DFT results

When tetragonal BaCuTeF (space group #129) is calculated with r²SCAN, the hole mass (in the ab plane) is 0.51 m_e.

We ran r2SCAN+U on monoclinic Gd3YFe4O12 (space group #6) and found that its hole mass (at 9° from c) is 2.2 m_e, its hole mass (at 9° from the normal to the bc plane) is 2.4 m_e and its hole mass (along b) is 2.5 m_e.

When monoclinic Y2BeAlBO7 (space group #4) is calculated with r²SCAN, the hole mass (at 2° from the normal to the bc plane) is 3.0 m_e, the hole mass (along b) is 7.9 m_e and the hole mass (at 2° from c) is 10 m_e.

When orthorhombic CeCmZr2O7 (space group #74) is calculated with r2SCAN+U, the hole mass (along a) is 27 m_e.

When Cd2(BO3)(OH)·H2O (space group P1) is calculated with r²SCAN, the hole mass (at 6° from [110]) is 1.4 m_e, the hole mass (at 8° from [1−10]) is 4.7 m_e and the hole mass (at 2° from the normal to the ab plane) is 29 m_e.

We ran r2SCAN+rVV10 on orthorhombic KTlBr4 (space group #52) and found that its hole mass (along c) is 2.8 m_e, its hole mass (along b) is 2.9 m_e and its hole mass (along a) is 6.9 m_e.

When monoclinic Sc2O2IBr (space group #12) is calculated with r2SCAN+rVV10, the hole mass (along b) is 0.26 m_e, the hole mass (at 18° from the normal to the ab plane) is 6.0 m_e and the hole mass (at 18° from a) is 18 m_e.

When TlSbP2S6 (space group P21) is calculated with r2SCAN+rVV10, the hole mass (at 18° from a) is 1.5 m_e, the hole mass (at 18° from the normal to the ab plane) is 1.9 m_e and the hole mass (along b) is 2.4 m_e.

When monoclinic MnP4O11 (space group #14) is calculated with r2SCAN+U, the hole mass (at 10° from [101]) is 12 m_e and the hole mass (at 9° from [10−1]) is 31 m_e.

We ran r2SCAN+U on monoclinic SrFe2F6 (space group #12) and found that its hole mass (along b) is 48 m_e.

We ran r²SCAN on K2ZrSi3O9·H2O (space group P212121) and found that its hole mass (along a) is 4.4 m_e, its hole mass (along b) is 20 m_e and its hole mass (along c) is 43 m_e.

We ran r2SCAN+rVV10 on C20H26N4 (space group P-1) and found that its hole mass (at 11° from a) is 2.7 m_e, its hole mass (at 14° from c) is 7.4 m_e and its hole mass (at 8° from the normal to the ac plane) is 22 m_e.